First-principles data

Formula & System & Theory & Remark & Thermodynamically stable charge state with E$_F$ at the valence band maximum of amorphous InGaZnO$_4$ [e] & Most stable charge state when E$_F$ lies at the CBM of a-InGaZnO$_4$ [e] \\
\hline
oxygen vacancy with incorporated nitrogen near the interface between amorphous Al$_2$O$_3$ and the amorphous InGaZnO$_4$ beneath it & 0.2 Å into the a-InGaZnO$_4$ from interface 1 & r2SCAN & one site in one model; shallow levels aren't counted; includes a wider rearrangement of the stack & 4 & -1 \\
near-interface oxygen vacancy in a-SiO$_2$/a-InGaZnO$_4$, structural model 2 & 6.6 Å deep in the a-InGaZnO$_4$ layer measured from interface 1, bonded to 3 Ga and 1 In & TASK & one site in one model; shallow levels aren't counted; a nearby site is lower; a lower state of another sort isn't counted; a lower structure may be missing & 2 & 0.00 \\